cubic magnesium oxide (MgO) (Fm-3m), V_Mg-N_O, charge +1, spin 1, about Cs symmetry, nucleus: O with 5 Mg at 2.00 to 2.07 Å, 2.97 Å from the atom with the most spin
functional: HSE
¹⁷O A-tensor eigenvalue of smallest magnitude: -0.64 MHz
¹⁷O HFC principal value Aii (second largest in magnitude): -0.67 MHz
¹⁷O principal hyperfine coupling constant (largest in magnitude): -4.87 MHz
core-polarisation term of the isotropic ¹⁷O HFCC: 0.90 MHz

NbAl3 (I4/mmm), Ti migration by the vacancy mechanism, on Al's site, paired with a vacancy of Al, rich limits set by the pure elements or spontaneous vacancies, ignoring other compounds
functional: optB86b-vdW on r2SCAN geometries
remark: the same calculation in r2SCAN missed its lab check; an upper bound; diffusion in real samples may be far faster
Nb-rich activation energy for diffusion via equilibrium vacancies: 2.64 eV
Al-rich activation energy for diffusion via equilibrium vacancies: 3.20 eV

atomic oxygen adsorbed on the Co–Si-terminated (110) surface of CoSi2, the most weakly bound atom of an adsorbed layer of 4.9 O atoms/nm² (4 per cell), with the others left on the surface, most stable site
functional: rev-vdW-DF2
largest atomic displacement in the host lattice caused by all the cell's oxygen atoms together: 0.10 Å
E_strain of the host lattice (whole cell, due to all O atoms): 0.23 eV

(01-12) InF3 surface, ligand transfer F* + SiCl4 → Cl* + SiFCl3, which hands Cl to a top In atom (originally bonded to 6 F; already with 1 Cl in place of as many F), 1.17 nm² cell
functional: r2SCAN+rVV10
remark: other bonds change too; the product has a lower form
ZPVE correction to ΔE_rxn (separated products relative to separated reactants): 0.01 eV

rhombohedral LaAlO3 (R-3c), interstitial Ni, with the pure elements as reservoirs
functional: r2SCAN with HSE06 band edges
remark: a lower state may be missing; not checked against measurements
midgap formation energy: 4.19 eV
ground-state defect charge for EF − EV = Eg/2: 1 e

reaction HfCp(NH)* → Hf(Cp)* + NH* on Hf/N-terminated HfN(100)
functional: harmonic transition-state theory on RPBE//rev-vdW-DF2
log₁₀ of the forward rate constant kf (s⁻¹) at 200 °C: -9.8
log₁₀ of the forward rate constant kf (s⁻¹) at 300 °C: -5.8
log₁₀ of the forward rate constant kf (s⁻¹) at 400 °C: -3.0
log10 of the reverse rate constant in s⁻¹ at 300 °C, per site at unit coverages: 7.0

amorphous gallium zinc oxide with an atomic Ga:Zn ratio of 1:1, O atom (bonded to 1 Ga and 3 Zn at 1.88 to 2.12 Å), defect-free, quenched sample 7
functional: r²SCAN
remark: such values missed their lab check; a learned potential made the glass
nuclear quadrupole coupling constant C_Q of ¹⁷O: 1.66 MHz
EFG asymmetry parameter η: 0.28

zinc-blende gallium arsenide, V_As-C_As, charge -1, spin 1/2, about C1 symmetry, nucleus: As with 4 Ga at 2.44 to 2.49 Å, 2.49 Å from the atom with the most spin
functional: HSE
remark: this charge is never the stable one
quadrupole coupling constant e²qQ/h of ⁷⁵As: 23.5 MHz
EFG asymmetry parameter η: 0.70
spin density integrated over the atom's Voronoi cell: 0.057 electrons
s-projected spin magnetization within the atom's PAW sphere: 0.005 electrons
Np↑ − Np↓ in the atom's PAW sphere: 0.022 electrons
Nd↑ − Nd↓ in the atom's PAW sphere: 0.002 electrons

amorphous InGaZnO_x (In/Ga/Zn molar ratio 4/2/3), O atom (bonded to 3 In and 1 Zn; 3.06 Å from the defect) at an O vacancy holding two H (charge 0; as two H on metals; the missing O was bonded to 1 In, 1 Ga and 2 Zn; nearest metals Ga at 1.6 Å, Zn at 1.9 Å, In at 2.5 Å, Zn at 2.7 Å and Zn at 3.4 Å)
functional: LAK on r2SCAN geometries
remark: such values missed their lab check; a learned potential made the glass; the sign means little, as η is near 1
nuclear quadrupole coupling constant C_Q of ¹⁷O: 2.24 MHz

BH2 on N(CH3)2/Mo(110) at a precoverage of 2.7 N(CH3)2/nm², 1.12 nm² cell
functional: rev-vdW-DF2
q_Bader(ads): -0.75 e
adsorbate-induced work function change: -0.03 eV
highest-frequency harmonic mode of the adsorbate: 2257 cm^-1

CH3C(O)2CHC(CH)O* + O* → CH3C(O)2CHC(C)O* + OH* on Rh(100)
functional: harmonic transition-state theory on rev-vdW-DF2
remark: this method missed its lab check on barriers
200 °C forward rate constant per site at unit coverages, log10(k/s⁻¹): 2.5
300 °C forward rate constant per site at unit coverages, log10(k/s⁻¹): 4.3
400 °C forward rate constant per site at unit coverages, log10(k/s⁻¹): 5.5
log10 of the reverse rate constant in s⁻¹ at 300 °C, per site at unit coverages: 3.3

clean rutile TiO2(110) slab, ordered monolayer of the alcohol C4H10O (R-OH → RO* + H*, R = butyl, H* on a surface anion), 2.61 molecules per nm², 1 per cell
functional: optB88-vdW on rev-vdW-DF2 geometries
remark: not checked against measurements; sensitive to the slab's thickness
SAM formation energy per molecule vs the unfunctionalized surface and gas-phase precursor (negative if exothermic): -1.66 eV

OH-terminated α-cristobalite SiO2(101) with 4.9 single Si-OH groups per nm², band of the O-H stretch of OH bonded to Si (one mode per cell) at the reacting site after the step Ge-O-H* + HfCl4 → Ge-O-HfCl3* + HCl (earlier: GeCl4 binds at O-H and loses Cl as HCl, then H2O replaces the grafted group's Cl with OH, releasing HCl (three times)), 1.6 nm² cell
functional: r2SCAN+rVV10
remark: the product may have lower forms
⟨d⟩ of the stretching bonds: 0.961 Å
Cartesian force constant of the bonded pair projected onto the bond axis: 50.1 eV/Å²

TiN(001)/monoclinic HfO2(010)/TiN(001) capacitor, Al on Hf's site (3.3 Å into the monoclinic HfO2(010) from the electrode's outer plane; nearest its centre are Al at 0.0 Å, O at 1.8 Å and O at 1.8 Å) in a stack
functional: PBEsol on r2SCAN geometries
remark: atoms' shifts narrowly missed their lab check; one small model of the interface; the stack has a lower, rebuilt form
defect-induced ΔEB(Hf 4f) (initial state, averaged over 2 atoms 3.6 Å from the defect center): 0.04 eV
defect-induced O 1s core-level binding-energy shift without final-state effects, for an individual atom 3.7 Å from the defect centre: -0.01 eV
defect-induced Ti 2p core-level binding-energy shift without final-state effects, for an individual atom 3.7 Å from the defect centre: 0.01 eV

amorphous indium gallium oxide with an atomic In:Ga ratio of 2:1, O atom (neighbours In at 2.08 Å (which has 5 O), In at 2.13 Å (6 O), In at 2.27 Å (6 O), In at 2.47 Å (7 O)), defect-free, quenched sample 8
functional: HSE06 ΔSCF on r2SCAN geometries
remark: not checked against measurements; a learned potential made the glass
O 1s core-level binding energy shift relative to the O average in the defect-free film: -0.12 eV

loss of one H atom from adsorbed BH3 to the Ir(211) surface, leaving BH2* and H*, at a boron precoverage of 3.7 atoms per nm², 1.09 nm² cell
functional: harmonic transition-state theory on rev-vdW-DF2
remark: this method missed its lab check on clean surfaces' barriers; a bond is so stretched that an adsorbate may be little more than its pieces; an adsorbed state may be short-lived; no saddle was found on the path
log₁₀ of the forward rate constant kf (s⁻¹) at 200 °C: 10.1
log₁₀ of the forward rate constant kf (s⁻¹) at 300 °C: 10.6
log₁₀ of the forward rate constant kf (s⁻¹) at 400 °C: 11.0

SiF2I2(ads) → SiF2I(ads) + I(ads) on tetragonal MoSi2(110) (Mo/Si termination)
functional: rev-vdW-DF2
remark: this method missed its lab check
activation barrier relative to the adsorbed reactant: 0.05 eV
transition-state energy referenced to the vapor-phase reactant: -2.12 eV

gaseous NHSiMe3, name: trimethylsilylaminyl radical
functional: G0W0@ωB97X-D3(BJ)//ωB97X-D3(BJ)
remark: not checked against measurements
binding energy of occupied level 7 counted down from the HOMO, degenerate levels counted once: 13.6 eV
binding energy of occupied level 8 counted down from the HOMO, degenerate levels counted once: 13.7 eV
binding energy of occupied level 9 counted down from the HOMO, degenerate levels counted once: 14.1 eV
binding energy of occupied level 10 counted down from the HOMO, degenerate levels counted once: 14.6 eV
binding energy of occupied level 11 counted down from the HOMO, degenerate levels counted once: 14.9 eV
binding energy of occupied level 12 counted down from the HOMO, degenerate levels counted once: 16.3 eV

amorphous Ga-Zn oxide (Ga:Zn = 1:2), Zn atom (with a share of the trapped electrons; neighbours O at 1.94, 2.04 and 2.19 Å; nearest metal Ga at 2.47 Å; 3.65 Å from the defect) at interstitial H (charge -1; as a hydroxyl; nearest metals Zn at 2.5 Å, Ga at 2.5 Å, Zn at 2.6 Å, Zn at 2.7 Å and Zn at 3.0 Å)
functional: LAK on r2SCAN geometries
remark: such values missed their lab check; a learned potential made the glass; metals trap two of the electrons, and in HSE06 such forms are almost never as stable as charge +1; includes a lasting rearrangement of the glass
⁶⁷Zn NMR quadrupolar coupling parameter C_Q: -25.4 MHz
EFG asymmetry parameter η: 0.59

bixbyite yttrium oxide, Ni_Y defect, on the Y site with 6 O neighbours at a mean 2.28 Å, net spin 2 μB at charge -1 and 1 μB at charge -2, in a metastable form at charge -1
functional: HISS
remark: such values missed their lab check
E_rel (q = -1, from the q = -2 geometry): 1.62 eV
E_rel (q = -2, from the q = -1 geometry): 1.72 eV

normal spinel magnesium aluminate, P_i defect
functional: r²SCAN
remark: the guest may have taken a host atom's site; this charge state isn't settled
minimum P–O interatomic distance in charge state +5: 1.53 Å
minimum P–Al interatomic distance in charge state -3: 2.19 Å

amorphous gallium zinc oxide with an atomic Ga:Zn ratio of 2:1, O atom (bonded to 2 Ga and 1 Zn; 2.20 Å from the defect) at interstitial H (charge -1; as a hydroxyl; nearest metals Ga at 2.5 Å, Zn at 2.5 Å, Zn at 2.5 Å, Ga at 3.0 Å and Ga at 3.0 Å)
functional: r²SCAN
remark: such values missed their lab check; a learned potential made the glass; metals trap two of the electrons; includes a lasting rearrangement of the glass
nuclear quadrupole coupling constant C_Q of ¹⁷O: 6.27 MHz
EFG asymmetry parameter η: 0.47

the aqueous cleavage of the Sc-O bond of Sc(OH)2(H2O)-OSc(OH)2(H2O) (a cluster model of Sc2O3) by HCl, 3 further explicit waters, etchant at 1 mol/L, its parts already together, a path on which the metal first binds the new group
functional: PBE0-D3(BJ)/SMD//B3LYP-D4
remark: this method missed its lab check; the metal has fewer neighbors than in many solids, so may react far more easily than its film; the metal may hold too few waters; ωB97M-V's barriers on metals are below measured ones; forms with a further bridge, which can be much lower, were left out
activation free energy at 25 °C (largest rise from the reactants or any earlier minimum): 37.8 kJ/mol
log10 of the Eyring rate constant per bond (s⁻¹) at 25 °C and 1 M preassociated etchant: 6.2

bare NiSi(010), in the setting Pnma, whose b is the shortest axis, surface Ni atom (bonded to 4 Si, and to Cl of the adsorbate; 0.2 Å above the adsorbate-free surface's top heavy atom; one of 2 alike) beside intact adsorbed GeCl4, coverage 0.89 per nm²
functional: RPBE ΔSCF on r2SCAN+rVV10 geometries
remark: its lab check passed, but had no case like this; the thin slab distorts; the surface is metastable, as it has a lower form; partly dissociated, with a bond stretched by over 18%; its calibration, in a metal, may not carry over; at best metastable, as a reacted form is lower
Ni 2p3/2 binding energy (referenced to the Fermi level, calibrated to one measured line): 852.85 eV

amorphous InGaZnO_x (In/Ga/Zn molar ratio 1/3/2), Zn atom (with a share of the trapped electrons; neighbours O at 1.94, 1.98 and 2.09 Å; nearest metal In at 2.59 Å; 1.91 Å from the defect) at an O vacancy (charge 0; the missing O was bonded to 2 In, 1 Ga and 1 Zn; nearest metals In at 1.8 Å, Zn at 1.9 Å, In at 2.3 Å, Zn at 3.2 Å and Ga at 3.2 Å)
functional: r²SCAN
remark: not checked against measurements; a learned potential made the glass; includes a lasting rearrangement of the glass; with the core hole its sign may differ
initial-state Zn 1s binding energy relative to the average for zinc in the defect-free film: 0.47 eV
initial-state ΔBE(Zn 1s) vs. the same atom without the defect: 0.33 eV

o-HfO2 (Pca2_1) anion-doped with Se on 3.12% of the anion sublattice, stress-free, Hf32O62Se2 cell, uniform polarization reversal through the tetragonal structure
functional: DFT-LDA
remark: not checked against measurements; the tetragonal structure is distorted
activation barrier for ferroelectric switching: 110.0 meV per formula unit
energy difference between the reversed and initial states at fixed dopant positions: 0.0 meV per formula unit
Ps = ΔP/2 along the c axis: 63.9 μC cm⁻²

hydrogen-terminated silicon (100)-(2×1) with singly capped dimer atoms and 0.8 × 10¹⁴ cm⁻² of iodine in place of hydrogen, recoil ejection of SiI from the surface, kick along the outward normal to the group SiI as a whole, which has 3 Si-Si bonds to the surface and whose Si lies 2.29 Å below the highest atom, 1.18 nm² cell at 0 K
functional: PBEsol on r2SCAN geometries
remark: the same calculation in r2SCAN missed its lab check on differences between elements' cohesive energies
unrelaxed binding energy of SiI (cost of removal as a neutral unit, all atoms fixed): 6.44 eV

SiO2 on pseudomorphic Si0.75Ge0.25(001) with the in-plane lattice constant of Si, Si dangling bond (backed by two Si and one Ge, a model of the Pb1 centre) with added Br near the interface, 1.0 Å into the Si0.75Ge0.25 from interface 1
functional: r²SCAN
remark: one site in one model; the site was built around H, so may be tight; a lower structure may be missing; its depth differs with its charge; not checked against measurements
passivation reaction energy relative to Br2 molecules, with the Fermi level at Si0.75Ge0.25 midgap (negative if exothermic): -1.21 eV
passivation energy ΔE_pass with HBr as precursor and 1/2 H2 as by-product (negative = exothermic), EF at midgap of Si0.75Ge0.25: -0.67 eV

aqueous-phase Cl2 oxidation of the Si-H bond, with Si(OSiH3)3-H as a cluster model of the native oxide of silicon, 3 further explicit waters, etchant at 1 mol/L, one-step oxidation
functional: ωB97M-V/SMD//B3LYP-D4
remark: this method missed its lab check
activation free energy at 25 °C (largest rise from the reactants or any earlier minimum): 51.7 kJ/mol
log₁₀(k_TST/s⁻¹) per bond (25 °C, [etchant] = 1 M): 3.7
log_10 of the per-bond second-order Eyring rate constant (M⁻¹ s⁻¹) at 25 °C in the dilute limit: 3.7

Σ3 (112)[1-10] symmetric tilt grain boundary in CsCl-type IrAl with interstitial F, one solute atom per 0.88 nm²
functional: GGA-PBEsol
remark: not checked against measurements
interstitial segregation energy from bulk IrAl at the lowest-energy segregation site (negative if exothermic): -2.03 eV

tetragonal hafnium silicate (HfSiO4) (I41/amd), N_O-Al_Si, charge +1, spin 1/2, about C1 symmetry, nucleus: Al with 3 O at 1.69 to 1.71 Å and 1 N at 1.94 Å, part of the defect, 1.94 Å from the atom with the most spin
functional: DD-PBE0 on HSE06 geometries
remark: this charge is never the stable one; the isotropic part lacks core polarization
²⁷Al isotropic hyperfine coupling constant: -20.2 MHz
²⁷Al anisotropic hyperfine constant b (A∥ = a + 2b): 0.56 MHz

substitutional Ni impurity at a lattice site 0.3 Å beneath the (10-11) surface of Ru
functional: r2SCAN+rVV10 on rescaled rev-vdW-DF2 geometries
remark: the same calculation in rev-vdW-DF2 missed its lab check on pure metals
E_sub (Ni replacing Ru, vs. solid Ru and FM solid Ni): -0.11 eV
energy of segregation from the corresponding site 4.4 Å deep to this site (negative if favorable): -0.55 eV